DFT results

Q: What does HSE give for a film, in (110) orientation, of CuAl5 (parent-cubic {111} orientation, thickness of about 9 Å, with replacement of the outermost aluminum by magnesium)?
A: The density of states within about 0.2 eV of the Fermi level is 0.369 states/eV per atom.

Task: estimate the AM05 result for rhombohedral Ba4Pd4LiAg3Zn4 (R3m).
Answer: volume 24.0 Å³/atom

Task: estimate the LDA result for Bi replacing S in famatinite (Cu3SbS4) (1 out of 16).
Answer: density of states within about 0.4 eV of the Fermi level 0.358 states/eV per atom

Task: estimate the GGA-PBEsol result for a neutral missing Ge atom in monoclinic AgGeAsO5 (C2/c) (cell size N_atoms = 32).
Answer: net spin moment of the cell 0.000 μB and largest spin moment on one atom 0.301 μB

Q: What does GGA-PBEsol give for L12 trinickel silicide?
A: The lattice constant a is 3.461 Å.
In the lab, it shows a = 3.5 Å (L1_2).

Q: What does SCAN+rVV10 give for the (110) surface of NbW4 (C2/m) (12.7 Å film) (remark: doubtful: it includes the strain energy of another functional's geometry)?
A: The surface energy is 3.94 J/m2.

Q: What does MS-B86bl give for a neutral missing Ti atom in cubic TiPdZn2 (F-43m) (cell size N_atoms = 32)?
A: The density of states within about 0.4 eV of the Fermi level is 0.547 states/eV per atom.

Q: What does LDA give for monoclinic AgAlSeSO8 (Cm) (remark: doubtful)?
A: The hole mass (harmonic mean over directions) is 3.738 m_e.

Task: estimate the r²SCAN result for a (10-10)-oriented surface of rhombohedral CaLa2ZrO6 (R-3) (6.9 Å thick).
Answer: surface energy 1.11 J/m2

Task: estimate the HSE result for monoclinic ferrous niobate (FeNb2O6) (C2/m).
Answer: lattice constant a 9.816 Å, lattice constant b 3.767 Å, lattice constant c 6.640 Å, density 5.012 g/cm³, mean distance to the nearest neighbour 1.861 Å and β of the conventional cell 114.3 °

Task: estimate the r2SCAN+rVV10 result for a neutral missing Br atom (1-fold site) in tetragonal niobium oxide tribromide (NbOBr3) (P-42_1m) (cell size N_atoms = 40).
Answer: net spin moment of the cell 1 μB and largest spin moment on one atom 0.247 μB

Task: estimate the LDA result for a (001)-oriented surface of monoclinic CdSnGe2O6 (C2/c) (5.3 Å thick).
Answer: ionization potential 6.40 eV

Task: estimate the r2SCAN+D3(BJ) result for trigonal InGa3Se2S2 (P-3m1).
Answer: lattice constant a 3.726 Å and lattice constant c 32.15 Å

Task: estimate the GGA-PBEsol result for a (10-10)-oriented surface of trigonal SrPb2Te3 (P-3m1) (11.9 Å thick).
Answer: surface energy 0.53 J/m2

Q: What does HSE give for the (110) surface of NaCuC2 (P4/mmm) (10.5 Å film)?
A: The surface energy is 0.16 J/m2.

Q: What does r²SCAN give for a (110)-oriented surface of cubic TaW2Mo (F-43m) (4.5 Å thick)?
A: The mean distance to the nearest neighbour is 2.606 Å, the distance between the film's outermost nuclei is 2.338 Å and the shortest distance between two atoms is 2.575 Å.